Ba5Bi2O2 [P4/mmm] was studied in hybrid DFT (HSE06), where its computed energy gap equals 0.71 eV.
Within r2SCANh, Ag15ZnTiP15N32 [I-4] is found to have a computed energy gap of 3.17 eV.
Within r2SCAN+rVV10, Ag2HgSiSe4 [I-4] is found to have a computed energy gap of 0.70 eV.
Within GW (G0W0@r2SCAN), Al4Ge3O12 [P21212] (start: r²SCAN) is found to have a computed energy gap of 6.51 eV.
Within hybrid DFT (HSE06), Sr15GeO16 [R3m] is found to have a computed energy gap of 3.28 eV.
KMg4Te4I [P2_13] was studied in hybrid DFT (HSE06), where its computed energy gap equals 3.12 eV.
Ag2InGaTe2Se2 [C2] was studied in an optimally tuned hybrid with spin-orbit coupling, where its computed energy gap equals 1.23 eV.
Within hybrid DFT (HSE06), K12BaY13BiS25 [P1] is found to have a computed energy gap of 1.81 eV.
Re5RuN2 [P2/m] was studied in DFT (r2SCAN), where its computed energy gap equals 0.00 eV.
Ag2MgSn2Cl8 [Pnn2] was studied in hybrid DFT (HSE06), where its computed energy gap equals 3.31 eV.
Mg3MoN4 [Pmn2_1] was studied in r2SCANh, where its computed energy gap equals 4.22 eV.
Within hybrid DFT (HSE06), Rb2GdScO4 [P2/c] is found to have a computed energy gap of 4.79 eV.
K2MgP2S6 [P21/c] was studied in DD-r2SCANH, where its computed energy gap equals 5.17 eV.
Within hybrid DFT (HSE06), In3BO6 [Pnma] is found to have a computed energy gap of 3.20 eV.
MgCdNiO4 [Imma] was studied in hybrid DFT (HSE06), where its computed energy gap equals 1.60 eV.
BiMg7AlTe7 [R3m] was studied in hybrid DFT (HSE06), where its computed energy gap equals 1.52 eV.